Simulation summary

| Compound | Symmetry | Theory | Energy above the convex hull [meV atom⁻¹] | Crystal binding energy relative to isolated atoms [eV per atom] | Density ρ [g cm⁻³] |
|---|---|---|---|---|---|
| triclinic C$_{32}$H$_{20}$Cu$_2$Mo$_4$N$_4$O$_{17}$ | #2 | r²SCAN+rVV10 | 191 | 5.52 | 2.48 |